Calculated properties

formula & case & functional & remark & energy gain on adsorption of an isolated atom, E(slab) + E(free atom) − E(adatom/slab) [eV] \\
\hline
Re adatom on θ-TaN(0001) with 1 ML NH at the next N sites & non-reacted adsorption configuration & PBEsol & the same calculation in r2SCAN+rVV10 missed its lab check; rests on an intact structure that is metastable against reacting with the surface; an idealized termination & 4.07 \\